Simulation summary

At the ωB97M-V//r2SCAN+rVV10 level, SiH3(NiPr2) adsorbed on bare β-Si3N4(0001) (coverage 0.67 per nm², reacted: split into SiC6H14N (on N and Si), H (on Si) and 2 × H (on N), 1 Si-H and 2 C-H bonds opened) (remark: not checked against measurements; the surface is metastable, as it has a lower form; other products may be lower) shows an energy change on reactive adsorption of the gas-phase molecule (negative if exothermic) of -7.79 eV.

At the HISS level, a single H2O inserted as an intact molecule or an OH pair into a low-density (5.53 g/cm³) a-InGaZnO4 model (at a site beside a void where it rests at charge 0 as two hydroxyls, with O bonded to Zn at 1.96 Å, Zn at 2.00 Å, Zn at 2.02 Å, and O bonded to Zn at 2.00 Å, In at 2.11 Å) (remark: a learned potential made the glass; not checked against measurements, and a related check on crystals missed; one site in one model; includes a lasting rearrangement of the glass) shows an E(2 OH) − E(intact molecule) of -1.50 eV.

According to LAK on r2SCAN geometries, an O atom (bonded to 3 In and 1 Ga; 3.33 Å from the defect) at interstitial H (charge -1; as a hydroxyl; nearest metals Ga at 2.4 Å, In at 2.8 Å, Zn at 2.9 Å, Zn at 3.0 Å and Ga at 3.6 Å) in In-Ga-Zn oxide (amorphous, 3:2:1 metal atomic ratio) (remark: such values missed their lab check; a learned potential made the glass; it may ionize in a larger cell; metals trap two of the electrons, and in HSE06 such forms are almost never as stable as charge +1; includes a lasting rearrangement of the glass) has a C_Q (e²qQ/h) of ¹⁷O of 3.41 MHz.

According to RPBE//rev-vdW-DF2, the splitting of surface-bound CH3CH2CH3 into surface-bound CH3CHCH3 and one hydrogen adatom on the nickel/silicon-terminated (010) face of NiSi (b the shortest axis, c the longest) has an apparent activation barrier, referenced to the gas-phase reactant of 1.74 eV.